Computed values

DFT (PBEsol) run on AgCuGa3Ni3 [Pmm2] finished: cell volume per atom = 13 Å^3/atom
BEEF-vdW run on CdGa3 [Cmmm], uniaxial strain ∥ [010]: -2% finished: cell volume per atom = 21 Å^3/atom
DFT (PBEsol) run on CsKMgPb [P21/m] finished: cell volume per atom = 43 Å^3/atom
hybrid DFT (HSE06) run on Ge4NiPt4Ru [Amm2] finished: cell volume per atom = 15 Å^3/atom
DFT (PBEsol) run on CdO10V4 [Amm2], uniaxial strain ∥ [001]: -0.75% finished: cell volume per atom = 15 Å^3/atom
OFR2 run on dititanium carbide [P-3m1] finished: cell volume per atom = 13 Å^3/atom
DFT (r2SCAN) run on Ga2Hf2O7 [C2/m] finished: cell volume per atom = 12 Å^3/atom
HISS+SOC run on MgHgZn2Se2S2 [Cm] finished: cell volume per atom = 23 Å^3/atom